* amorphous ZrO₂-doped SiO₂ (24 mol% ZrO₂): r2SCAN with HSE06's shift (remark: a learned potential made the glass) calculated Tauc optical gap 5.95 eV, refractive index (633 nm) 1.616
* amorphous Si56Mg44 oxynitride with 48% N: r2SCAN with HSE06's shift (remark: a learned potential made the glass) calculated Tauc optical gap 4.79 eV, refractive index (633 nm) 1.805
* a-TiO₂-Ta₂O₅ (molar ratio 71.8:28.2): r2SCAN with HSE06's shift (remark: a learned potential made the glass) calculated Tauc optical gap 4.19 eV, refractive index (633 nm) 2.287
* a-HfO₂-TiO₂-ZrO₂ (molar ratio 51:35:14): r2SCAN with HSE06's shift (remark: a learned potential made the glass) calculated Tauc optical gap 4.26 eV, refractive index (633 nm) 2.232
* a-TiO₂-PbO (molar ratio 88:12): r2SCAN with HSE06's shift (remark: a learned potential made the glass) calculated Tauc optical gap 3.87 eV, refractive index (633 nm) 2.399
* a-Al₂O₃-ZrO₂-HfO₂ (molar ratio 62.6:26:11.4): r2SCAN with HSE06's shift (remark: a learned potential made the glass) calculated Tauc optical gap 5.63 eV, refractive index (633 nm) 1.811
* a-Ta₂O₅-Y₂O₃ (molar ratio 77:23): r2SCAN with HSE06's shift (remark: a learned potential made the glass) calculated Tauc optical gap 4.76 eV, refractive index (633 nm) 2.091
* a-Si₀.₇₂Sr₀.₂₈O₁.₄₁N₀.₂₁: r2SCAN with HSE06's shift (remark: a learned potential made the glass) calculated Tauc optical gap 5.74 eV, refractive index (633 nm) 1.613
* a-SnO₂-In₂O₃-SiO₂ (molar ratio 45.2:19:35.7): r2SCAN with HSE06's shift (remark: a learned potential made the glass) calculated Tauc optical gap 2.96 eV, refractive index (633 nm) 1.885
* amorphous Al51Ca27Ba22 oxide: r2SCAN with HSE06's shift (remark: a learned potential made the glass) calculated Tauc optical gap 5.14 eV, refractive index (633 nm) 1.741
* a-Si₀.₅₆Al₀.₄₄O₁.₃₆N₀.₂₈: r2SCAN with HSE06's shift (remark: a learned potential made the glass) calculated Tauc optical gap 5.63 eV, refractive index (633 nm) 1.641
* amorphous Zr72Si28 oxide: r2SCAN with HSE06's shift (remark: a learned potential made the glass) calculated Tauc optical gap 5.25 eV, refractive index (633 nm) 1.985
* a-Ta₂O₅-Nb₂O₅-SiO₂ (molar ratio 47.2:41.5:11.3): r2SCAN with HSE06's shift (remark: a learned potential made the glass) calculated Tauc optical gap 4.27 eV, refractive index (633 nm) 2.096
* a-La₂O₃-Al₂O₃ (molar ratio 66:34): r2SCAN with HSE06's shift (remark: a learned potential made the glass) calculated Tauc optical gap 5.37 eV, refractive index (633 nm) 1.955
* amorphous Al33Si24Zr22B21 oxynitride with 45% N: r2SCAN with HSE06's shift (remark: a learned potential made the glass) calculated Tauc optical gap 3.85 eV, refractive index (633 nm) 1.996
* a-Ta₂O₅-Bi₂O₃ (molar ratio 71:29): r2SCAN with HSE06's shift (remark: a learned potential made the glass) calculated Tauc optical gap 4.15 eV, refractive index (633 nm) 2.229